When unstrained LiTaO3 (R3c) is measured, the density is 7.5 g/cm³ (single crystal).
Task: estimate the PBEsol result for the lithium tantalum oxide LiTaO3 (Cmcm) (biaxial ε_∥ = -1%, (100) plane).
Answer: cell length a 6.645 Å, b-axis lattice constant 7.451 Å, lattice parameter c 5.579 Å, mass per unit volume 5.672 g/cc, average nearest-neighbour interatomic distance 1.893 Å and smallest first-neighbour distance of lithium 1.930 Å

Task: estimate the PBE result for KNaH2S2 (Pm) (-1% biaxial strain in the (001) plane) (remark: doubtful).
Answer: cell length a 4.184 Å

Task: estimate the PBEsol result for the potassium scandium copper oxide KSc2CuO4 (C2/m) (P = 8 GPa).
Answer: cell length a 12.38 Å, b-axis lattice constant 3.151 Å, mass per unit volume 4.367 g/cc, average nearest-neighbour interatomic distance 1.983 Å, smallest first-neighbour distance of scandium 1.962 Å and change in cell volume -8.558 %

Q: What does PBEsol give for NbTiV2Si4 (Pmmm) (+1% biaxial strain in the (010) plane)?
A: The cell length a is 3.446 Å, the b-axis lattice constant is 4.251 Å, the lattice parameter c is 7.535 Å, the mass per unit volume is 5.340 g/cc, the average nearest-neighbour interatomic distance is 2.518 Å and the smallest first-neighbour distance of niobium is 2.632 Å.